crystal	method	remark	bond dissociation energy (BDE) at 0 K [eV]
gas-phase dissociation GaCl2(NEt2) → GaCl(NEt2) + Cl	PBE0-D3(BJ)//ωB97X-D3(BJ)	not checked against measurements	4.28